LaAlH6(11-20) (R-3m), outermost layer 2 H, subsurface LaAlH2, from the bulk band edges by r2SCAN => ionization potential 6.0 eV
PdAu2F8(10-1) (P21/c), outermost layer F, subsurface AuF2 (out of AuF3), F (out of AuF3) and Pd, from the bulk band edges by r2SCAN => ionization potential 8.2 eV
Mg6TiO8(100) (Fm-3m), outermost layer Mg2TiO4, subsurface O, from the bulk band edges by r2SCAN => ionization potential 6.1 eV
δ′-SrSiO3(001), outermost layer O, subsurface SrO, from the bulk band edges by HSE06 => ionization potential 7.5 eV
Ca4GeSe5(100) (I4), outermost layer a half layer of GeSe, subsurface CaSe, from the bulk band edges by r2SCAN+rVV10 => ionization potential 4.9 eV
Ga2SeS(0001) (P-3m1), outermost layer S, subsurface Ga, from the bulk band edges by r2SCAN+rVV10 => ionization potential 5.7 eV
Sr4As2O(101) (I4/mmm), outermost layer SrO, subsurface Sr, from the bulk band edges by r2SCAN+rVV10 => ionization potential 2.4 eV
CuRhSnS4(011) (Imma), outermost layer Cu, subsurface 4 S, from the bulk band edges by r2SCAN => ionization potential 6.3 eV